First-principles data

crystal & space group & theory & elastic shear modulus [GPa] & Young's modulus (Y) [GPa] \\
\hline
calcium gold silicide (CaAu$_{4}$Si$_{2}$) & Cmmm & r²SCAN & 26 & 72 \\
silver copper cobalt oxide (Ag$_{2}$CuCoO$_{4}$) & P2/m & r2SCAN+U+rVV10 & 48 & 132 \\